Task: estimate the r2SCAN+rVV10 result for tetrakis(dimethylamido)zirconium adsorbed on a full inhibitor layer of acetic acid (bound by AcOH + OH* → C2H3O2* + H2O; 4.5 per nm²), less one molecule per cell, on hydroxylated m-ZrO2(-111) surface (4.5 bridging OH/nm²) (1.33 nm² supercell) (remark: not checked against measurements).
Answer: molecular adsorption energy (negative if bound) -1.13 eV

Q: What does r2SCAN+rVV10//rev-vdW-DF2 give for the surface reaction AlHCl2* → AlCl2* + H* on the Al-terminated γ-TiAl(110) surface (remark: the same calculation in rev-vdW-DF2 missed its lab check; the slab's lower magnetic state isn't used)?
A: The activation barrier from the adsorbed reactant is 0.15 eV and the energy of the transition state relative to the gas-phase reactant is -2.02 eV.

Task: estimate the r2SCAN+rVV10 result for an adsorbed W2 cluster on Si0.5Ge0.5(100)-(2×1) with the dangling bond of each surface dimer atom saturated by one H (lowest-energy configuration found, surface reaction allowed) (remark: it reacts with the surface, and a lower structure may well be missing).
Answer: shortest W-W distance within the cluster 2.40 Å, shortest distance to a surface H atom 1.71 Å, net Bader charge on the cluster 1.91 e, net Hirshfeld spin moment on the cluster 0.0 μB and adhesion energy against the free cluster frozen in this shape (positive if bound) 7.80 eV

Q: What does r2SCAN ΔSCF on r2SCAN+rVV10 geometries give for a C atom (bonded to 2 H, C and Ga, and to Ni of the surface) of intact adsorbed GaEt3 on bare NiSi(010), in the setting Pnma, whose b is the shortest axis (coverage 0.89 per nm²) (remark: its lab check passed, but had no case like this; the thin slab distorts; the surface is metastable, as it has a lower form; partly dissociated, with a bond stretched by over 18%; at best metastable, as a reacted form is lower)?
A: The core-level C 1s binding energy (from the Fermi level, calibrated to one measured line) is 283.45 eV.

Task: estimate the r2SCAN+rVV10 with HSE06 band edges result for an arsenic interstitial in rhombohedral Bi2Te3 (remark: a lower state may be missing; a further charge may be stable; this method missed its lab check).
Answer: highest stable charge 3 e and lowest stable charge -1 e

Q: What does rev-vdW-DF2//r2SCAN+rVV10 give for the reaction Ru(tmm)(CO)3 → Ru(tmm)(CO)2* + CO (Ru(tmm)(CO)3 = tricarbonyl(trimethylenemethane)ruthenium) at a full inhibitor layer of HCOOH (bound by HCOOH + NH2* → CHO2* + NH3; 4.3 per nm²), less one molecule per cell, on NH2/NH-terminated amorphous Si3N4 (4.3 NH2/nm², 4.3 NH/nm²) (1.16 nm² supercell) (remark: not checked against measurements; its edge-sharing tetrahedra may be unusually reactive; one patch of a glass that a learned potential made; the slab has a lower form)?
A: The reaction energy (from the separated reactants to the adsorbed products) is 0.72 eV.

Q: What does transition-state theory on optB88-vdW//r2SCAN+rVV10 give for ZrCl4 adsorbed on amorphous SiO2 with 4.1 OH per nm² (1.45 nm² cell) (remark: not checked against measurements; one patch of a glass that a learned potential made; the slab has a lower form)?
A: The Arrhenius activation energy of molecular desorption (250 °C) is 1.17 eV, the log10 of the rate constant of molecular desorption in s⁻¹ (150 °C) is 3.4, the log10 of the rate constant of molecular desorption in s⁻¹ (250 °C) is 6.1, the log10 of the rate constant of molecular desorption in s⁻¹ (350 °C) is 7.9 and the log10 of the rate constant of molecular desorption in s⁻¹ (450 °C) is 9.2.

Q: What does r2SCAN+rVV10 give for the antipolar Pbca phase of Hf0.5Zr0.5O2 with La substituted on 6.25% of the cation sites and 1.56% of the O sites vacant for charge compensation (lattice-matched to the polar phase's (111) plane under +3% biaxial strain, own minimum-energy orientation, cation disorder from a single Hf15Zr15La2O63 SQS)?
A: The effective coordination number of O is 3.3 and the mean bond length of O is 2.157 Å.